First-principles data

Within HSE06, ordered Cs0.5K0.5F (R-3m) is found to have a calculated minimum direct band gap of 7.694 eV. Cs3TeH (Pm-3m) was studied in rSCAN, where its calculated minimum direct band gap equals 2.782 eV.